hexagonal Ge2Bi2Te5 [#164], neutral Ge self-interstitial, supercell of 36 atoms by rev-vdW-DF2 (remark: doubtful) => total magnetization of the cell 0.047 μB
CdZn6O7 [C2/m], N substituting for O (site 1 of 4), 14.3% N by PBE0+D4 (remark: doubtful) => total magnetization of the cell 0.440 μB, maximum atom-resolved spin moment 0.228 μB
AlBN2, O on the N site (next to 2 B) in a sheet, 1 out of 16 by optB88-vdW (remark: doubtful) => total magnetization of the cell 0.500 μB, maximum atom-resolved spin moment 0.148 μB
Ga2AlBN4 [#6], neutral B vacancy, supercell of 32 atoms by LDA => total magnetization of the cell 3 μB, maximum atom-resolved spin moment 0.685 μB
Hf2S3Se [#156], P on the S site (site 1 of 3), 1 out of 12 by HSE06 (remark: doubtful) => total magnetization of the cell 0.500 μB, maximum atom-resolved spin moment 0.111 μB
willemite-II Si3N4, In on the Si site, 1 out of 12 by r2SCAN (remark: doubtful) => total magnetization of the cell 0.001 μB, maximum atom-resolved spin moment 0.000 μB
SnC [#186], N on the C site (site 2 of 3), 1 out of 18 by HSE06 (remark: doubtful) => total magnetization of the cell 0.500 μB, maximum atom-resolved spin moment 0.018 μB
InGa2Al3N6 [#156], neutral In self-interstitial, supercell of 36 atoms by LDA (remark: doubtful) => total magnetization of the cell 0.500 μB, maximum atom-resolved spin moment 0.104 μB
Ga3Al2P4As [#44], neutral Al on the P site (next to 3 Al and 1 Ga), supercell of 30 atoms by optB88-vdW (remark: doubtful: the moment doesn't fit the electron count, so bands are partly filled on this k-mesh) => total magnetization of the cell 0.778 μB, maximum atom-resolved spin moment 0.229 μB
Pb2ClI3 [P3m1], neutral I vacancy (site 4 of 6), 36-atom cell by PBE+D3(BJ) (remark: doubtful: the moment doesn't fit the electron count, so bands are partly filled on this k-mesh) => total magnetization of the cell 0.556 μB, maximum atom-resolved spin moment 0.057 μB
GaAl3O6 [R3], neutral Al vacancy (site 2 of 3), 40-atom cell by PBEsol (remark: doubtful) => total magnetization of the cell 2.999 μB
Li4Cl3Br [#12], neutral Br self-interstitial, biaxial ε_∥ = +3% in (001) ({311} in cubic indices), 32 atoms/cell by optB88-vdW => total magnetization of the cell 1 μB, maximum atom-resolved spin moment 0.365 μB
Li2Zn2PAs [#160], neutral Li on the Zn site (10-fold site), biaxial ε_∥ = +1.2% in (0001) ({111} in cubic indices), 24 atoms/cell by LDA+U (remark: doubtful) => total magnetization of the cell 0.004 μB, maximum atom-resolved spin moment 0.000 μB
CaMoO4 [#88], Ta on the Mo site, dopant: Ta, 10% by PBE (remark: doubtful) => total magnetization of the cell 0.000 μB, maximum atom-resolved spin moment 0.000 μB
AlIn2Ga2P5 [#119], Ge on the P site (next to 4 In), 1 out of 25 by PBE (remark: doubtful) => total magnetization of the cell 0.496 μB, maximum atom-resolved spin moment 0.061 μB
InGaSe2 [#164], Pb on the In site, 12.5% Pb doping, -1.2% biaxial strain in the (0001) plane by optB86b-vdW (remark: doubtful: the moment doesn't fit the electron count, so bands are partly filled on this k-mesh) => total magnetization of the cell 0.649 μB, maximum atom-resolved spin moment 0.121 μB